Ta4Si3Ge (space group C2/m) by PET-MAD-S 1.6 (machine-learned potential) → energy of formation -0.21 eV per atom
tetragonal BAl₄N₂As₃ (space group I4̄m2, tetragonal) by r2SCAN meta-GGA → lowest optical phonon at the zone centre (negative if imaginary) 90.94 cm⁻¹
hexagonal ScInCu₂O₄ (space group P6̄m2, hexagonal), 2 + 2 superlattice by DFT (PBEsol) → volume 13.1 Å³ per atom
tetragonal BeGaAlSe₄ (space group I4̄, tetragonal), -1.6% biaxial strain in the (001) plane by WC → volume 21.7 Å³ per atom
rhombohedral ordered Hf₀.₂₅Zr₀.₇₅Br₂ (space group R3m, rhombohedral) by SevenNet-0+D3(BJ) (machine-learned potential) → energy of formation -1.50 eV per atom
monoclinic MgBe₂SeS₂ (space group Cc, monoclinic), -1.2% uniaxial strain along [001] by DFT (PBEsol) (remark: without LO-TO splitting) → top optical phonon 564 cm⁻¹
orthorhombic SnSi₂ (space group Imma, orthorhombic), -1.5% biaxial strain in the (001) plane by HSE06 hybrid DFT → density of states within about 0.2 eV of the Fermi level 0.056 states/eV per atom
tetragonal Ti₃Pt₃Ge₂C (space group I4̄m2, tetragonal) by DFT (PBEsol) → elastic constant C13 162.0 GPa, elastic constant C33 198.4 GPa, elastic constant C44 50.26 GPa, Poisson's ratio (Hill average) 0.396, longitudinal speed of sound in a polycrystal 4.717 km/s, transverse speed of sound in a polycrystal 1.958 km/s
orthorhombic Cd₂Zn₂STeSe₂ (space group Amm2, orthorhombic) by r2SCAN meta-GGA → volume 26.3 Å³ per atom
Sr2Ag6Al3Ga (space group P-6m2) by DFT (PBEsol) (remark: doubtful) → density of states within about 0.4 eV of the Fermi level 0.433 states/eV per atom
rhombohedral Na₂SnTeO₆ (space group R3, rhombohedral) by HSE06 hybrid DFT → computed band gap 4.44 eV
rhombohedral SrC₆ (space group R3̄m, rhombohedral) by DFT-LDA → density of states within about 0.2 eV of the Fermi level 0.223 states/eV per atom, shear modulus (Hill average) 95.29 GPa, Young's modulus (Hill average) 236.7 GPa, elastic constant C11 675.7 GPa, elastic constant C12 96.55 GPa, elastic constant C13 29.87 GPa
tetragonal Al₂SbBi (space group P4̄m2, tetragonal) by DFT (PBEsol) → volume 30.6 Å³ per atom
B7N6Sb (space group R3m) by mBEEF → energy of formation -0.67 eV per atom
rhombohedral Na₂MoBr₆ (space group R3̄, rhombohedral), -3% uniaxial strain along [11-20] by r2SCAN meta-GGA → net moment 0.22 μB per atom
rhombohedral CaHg₄S₃Te₂ (space group R3m, rhombohedral) by PET-MAD-S 1.6 (machine-learned potential) (remark: without LO-TO splitting) → top optical phonon 268 cm⁻¹
triclinic SrAuIn (space group P1̄, triclinic) by HISS → computed band gap 0.00 eV
SrAgAs (space group P-6m2) by DFT-LDA → computed band gap 0.00 eV
orthorhombic Rh₃Zn (space group Pmmm, orthorhombic) by vdW-DF-cx → volume 13.6 Å³ per atom
tetragonal MnAlSi (space group I4mm, tetragonal) by HSE06 hybrid DFT → bulk modulus 194 GPa
monoclinic Ba₂CdAl₂O₆ (space group C2/m, monoclinic) by r²SCAN+D3(BJ)-ATM → static permittivity 17.8
tetragonal YNi₂Si₂ (space group I4/mmm, tetragonal), +2% biaxial strain in the (110) plane by DFT (PBEsol) → density of states within about 0.2 eV of the Fermi level 0.668 states/eV per atom, energy relative to the unstrained cell 8.781 meV/atom, mean in-plane stress, positive in tension 4.561 GPa
Mg3Nb2O8 (space group R-3m) by r²SCAN+rVV10 → energy of formation -2.96 eV per atom
SrY2O4 (space group Fd-3m) by HSE06 hybrid DFT (remark: doubtful: it includes the strain energy of another functional's geometry) → energy of formation -3.46 eV per atom